DFT results

The (11-20) surface of In2AsSb [P3m1] (8.9 Å film) was studied in rSCAN (remark: doubtful: it includes the strain energy of another functional's geometry), where its surface energy equals 0.39 J/m².

A (010) slab of beta-PtI2 (8.5 Å slab) was studied in DFT-PBEsol, where its ionization energy equals 5.54 eV.